First-principles data

Calculations on Y2OIBr (C2/m, #12) with r2SCAN+D3(BJ) yield an enthalpy of mixing ΔH_mix from the C2/m end members Y2OBr2 and Y2OI2 of -1.713 meV atom⁻¹.